Simulation summary

vacancy-ordered double perovskite rubidium hexabromopalladate(IV) / HISS / calculated smallest direct gap 2.063 eV
Mn<sub>2</sub>Fe<sub>2</sub>NiPd<sub>2</sub> in #107 / r2SCAN (remark: doubtful: the cell and its end members may not have kept one structure) / energy of mixing from Mn2Fe2Pd3 and Mn2Fe2Ni3 in the Imm2 structure 65.22 meV/atom
Ti4Ir7Ge6 in Im-3m, neutral Ge-on-Ir antisite (6-fold site), 34-atom cell, from the pure elements / HSE06 (remark: doubtful: it includes the strain energy of another functional's geometry) / formation energy 5.7 eV
SrCuGe in #129, substitutional Au on the Cu site (Au<sub>Cu</sub>), 1 of 8 replaced / r2SCAN-L / density of states within about 0.4 eV of the Fermi level 0.516 states/eV per atom
Ti<sub>4</sub>CuAl<sub>5</sub> in #156 / PBEsol / density of states within about 0.4 eV of the Fermi level 0.767 states/eV per atom
Ca<sub>2</sub>Au<sub>2</sub>Al(100) slab in #15, slab thickness = 4.9 Å / PET-OMat-S (machine-learned potential) / surface energy 0.6 J/m²
K2H2FeOF5 in C2/c, Cs substituting for K, 1 in 8 / HSE06 / calculated widest gap near the Fermi level 4.872 eV / calculated gap between filled and empty levels 4.872 eV / net spin moment of the cell 20 μB / largest spin moment on one atom 4.334 μB
W<sub>3</sub>Ru in #223, substitutional Nb on the W site (Nb<sub>W</sub>), 1 of 24 replaced / LDA / density of states within about 0.4 eV of the Fermi level 0.962 states/eV per atom